Calculated properties

[r2SCAN+rVV10] GeS2 glass, reaction S-S + NH3 → S-NH2 + H-S of one molecule with one S-S bond, at one 2.02 Å bond picked as typical, with the attacked S bonded to 1 S and 1 Ge, and the leaving S to 1 S and 1 Ge at an angle of 105° to the bond, with the molecule beside it, before it reacts (remark: a learned potential made the glass): distance from the attacked S to the leaving S = 2.02 Å, distance from the attacked S to the molecule's N = 4.62 Å, distance from the molecule's N to the transferred H = 1.02 Å, distance from the leaving S to the transferred H = 4.72 Å